NaLiH₂S₂ in C2, As-for-S substitution, substituted fraction x = 1/8; DFT (r2SCAN); total spin magnetic moment of the cell: 1 μ_B
ZrIrP (zirconium iridium phosphide) in Pnma, (100) facet, t_film = 13.0 Å; DFT (r2SCAN); DOS near E_F (about ±0.2 eV): 0.327 states/eV per atom
Sn₅S₆ (tin sulfide) in C2/m, (010) facet, t_film = 11.2 Å; DFT (r2SCAN); ionization potential (IP): 5.08 eV
BaCuO₄ (barium copper oxide) in P-1; DFT (r2SCAN) (remark: doubtful); hole effective mass (harmonic mean over directions): 2.783 m0
Sc₂FePt intermetallic in P4/mmm, (110) facet, t_film = 6.7 Å; hybrid DFT (HSE06); DOS near E_F (about ±0.2 eV): 0.499 states/eV per atom; spin polarisation near the Fermi level: -10.51 %; largest single-site spin moment (m_max): 2.779 μ_B
Zr₃Mn₂Zn intermetallic in P4/mmm, (101) facet, t_film = 12.1 Å; DFT-PBEsol; electron work function: 3.64 eV
Ba₂In intermetallic in Pnma, (010) facet, t_film = 11.7 Å; PET-OMat-S (machine-learned potential); E_surf: 0.32 J/m²
Sc₂Cu₂In intermetallic in P4/mbm; DFT (r2SCAN); calculated electronic band gap: 0.00 eV
WAs₂ (tungsten arsenide) in C2/m, (010) facet, t_film = 6.6 Å; DFT-PBEsol; electron work function: 4.79 eV
In₃GaAl₂AsSb₅ in P1; hybrid DFT (HSE06); density: 5.185 g/cc; average nearest-neighbor distance ⟨d_NN⟩: 2.630 Å; length of lattice vector a: 6.271 Å; b: 7.661 Å; c: 8.876 Å; average distance between Ga and its 4 nearest neighbours: 2.665 Å
NaCd₄As₃ (sodium cadmium arsenide) in R-3m, (11-20) facet, t_film = 8.9 Å; DFT (LDA) (remark: doubtful: it includes the strain energy of another functional's geometry); E_surf: 0.58 J/m²
K₂InBiCl₆ (potassium indium bismuth chloride) in R3, Sr-for-K substitution (site 2 of 2), substituted fraction x = 1/8; DD-r2SCANH; calculated widest gap in the density of states around E_F: 1.922 eV; total spin magnetic moment of the cell: 1 μ_B; largest single-site spin moment (m_max): 0.424 μ_B
V₆SnGe (vanadium tin germanide) in Pm-3, Zn-for-Ge substitution, substituted fraction x = 1/4; vdW-DF3-opt1; DOS near E_F (about ±0.4 eV): 1.362 states/eV per atom
Sn₄TeSe₃ in Pm-3m; mBEEF (remark: doubtful: the cell and its end members may not have kept one structure); mixing energy relative to SnTe and SnSe in the Fm-3m structure: 23.03 meV atom⁻¹
AlIn₃O₄ (aluminum indium oxide) in Amm2; DFT-PBEsol; transverse elastic wave velocity in the polycrystal: 2.171 km s⁻¹; Debye temperature Θ_D from the average sound velocity: 285.2 K
CsCl-type LaAg in Pm-3m; DFT (r2SCAN); DOS near E_F (about ±0.2 eV): 0.871 states/eV per atom; average band velocity magnitude at E_F: 5.195 10⁵ m/s
MnFe₆Al₅ intermetallic in Cmmm; PBEsol+DMFT; largest screened d-shell local moment in the paramagnetic phase: 2.304 μ_B; maximum equal-time d-shell moment: 2.784 μ_B; effective mass enhancement: 2.386
TiVN (titanium vanadium nitride) in P3m1, (11-20) facet, t_film = 4.3 Å; hybrid DFT (HSE06) (remark: doubtful: it includes the strain energy of another functional's geometry); E_surf: 2.95 J/m²
LaInOSe₂ (100) surface in P4/nmm, t_film = 4.1 Å; DFT (LDA); calculated minimum direct energy gap: 1.620 eV
W6PCl17 in Imm2, neutral F interstitial, 24-atom cell; HSE12s; total spin magnetic moment of the cell: 1 μ_B; largest single-site spin moment (m_max): 1.324 μ_B
La2Pd6In in P-3m1, (10-11) surface, 7.7 Å film; hybrid DFT (HSE06); electron work function: 2.78 eV
AuSb₂F₁₂ in P-1, neutral F vacancy (site 3 of 6), 30-atom simulation cell, with respect to the elemental phases; HSE06+D3(BJ) (remark: doubtful: it includes the strain energy of another functional's geometry); formation energy: 2.23 eV
La₅Ta₂O₁₂ (lanthanum tantalum oxide) in C2/m; BEEF-vdW; DOS near E_F (about ±0.4 eV): 0.100 states/eV per atom
Ca₂Pd₂TeSeO₁₂ in C2; hybrid DFT (HSE06); calculated electronic band gap: 3.55 eV